Simulation summary

## hydroxyl-covered (0001) face of alpha-Al$_2$O$_3$ bearing 15.3 bridged OH groups per square nanometre, C atom (in a molecule with no bond to the surface; bonded to H and 2 N; C-N 1.33 to 1.35 Å) of intact adsorbed 1,2,4-triazole, at a coverage of 0.73/nm²
r²SCAN on r²SCAN+rVV10 geometries results
ground-state Bader charge of C: 1.07 e
Bader charge of C with the core hole (hole charge included): -0.22 e
extra electrons in the adsorbate's Bader volumes with the core hole relative to the ground state (overestimate of charge transfer): 0.08

## monoclinic hafnium oxide, sulfur–strontium defect pair (S$_{O}$–Sr$_{Hf}$), lowest-energy structure taken separately for each charge
r²SCAN results
remark: not checked against measurements
relaxation volume ΔV$_{rel}$ of the 0 charge state: 15.0 Å3
dE_f/dε for biaxial strain in the (001) plane, tension positive, q = 0: -394 meV/%
slope of defect formation energy vs. axial tensile strain, uniaxial stress in the [100] direction, q = 0: -127 meV/%

## ordered Hf$_{0.5}$Zr$_{0.5}$O$_2$ (Pc), tungsten–hydrogen defect pair (W$_{Hf}$–H$_{i}$), polar orthorhombic phase, Hf and Zr in alternate (001) planes, charge +1, C1 symmetry, local vibrational mode: the 3rd highest of 3, a bend or wag of H across its bond to O
r²SCAN results
remark: may lie within the host's longitudinal optical band
harmonic isotopic shift on replacing ¹⁶O with ¹⁸O at a site 0.97 Å from the defect's H: -2.4 cm^-1

## α-quartz germanium dioxide (P3$_1$21), interstitial aluminum (Al$_{i}$) diffusion, path: the lowest for long-range travel along one line, charge +3
HSE06 results
remark: a rival form or path lies close; not checked against measurements
activation volume for migration (positive when the barrier increases with pressure): -2.7 Å3
biaxial strain sensitivity of the activation energy for migration, (001) plane, tension positive: -5 meV/%
lower limit over orientations of the slope of hopping barrier versus tensile strain, uniaxial loading along [100]: -20 meV/%
(∂E$_m$/∂ε)_max over orientations, uniaxial stress along [100], tension positive: 12 meV/%